[r2SCAN] monoclinic SrAlF5 [P21/c]: bulk modulus = 72 GPa
[r2SCAN+rVV10] tetragonal CaEu2Ga [P4/mmm]: bulk modulus = 25 GPa
[r2SCAN] triclinic MgPt7(SO4)8 [P-1]: bulk modulus = 26 GPa
[r2SCAN+rVV10] triclinic Ca35WN12Te18 [P1]: bulk modulus = 50 GPa
[r2SCAN] monoclinic Ag2CrF8 [P21/c]: bulk modulus = 18 GPa
[r2SCAN] tetragonal RhIr4 [I4/m]: bulk modulus = 361 GPa
[r2SCAN] VNi6Ge [P4/mmm]: bulk modulus = 224 GPa
[PBEsol] monoclinic ZrNi3Ge2 [C2/m]: bulk modulus = 178 GPa
[r2SCAN] Mn2TaSe6 [P-31m]: bulk modulus = 27 GPa
[r2SCAN+rVV10] rhombohedral YCr(BO3)2 [R-3]: bulk modulus = 181 GPa
[r2SCAN+rVV10] CuIn15Sb8P8 [C2]: bulk modulus = 57 GPa
[r2SCAN] SrPtZn [Cmcm]: bulk modulus = 76 GPa
[r2SCAN+rVV10] rhombohedral Cs3AgSe2 [R-3c]: bulk modulus = 16 GPa
[r2SCAN+rVV10] tetragonal In8MoAs7S32 [I-4]: bulk modulus = 22 GPa
[r2SCAN] orthorhombic Nb2Ga3 [Fdd2]: bulk modulus = 157 GPa
[r2SCAN+rVV10] rhombohedral SrEu7Er8Te16 [R-3m]: bulk modulus = 55 GPa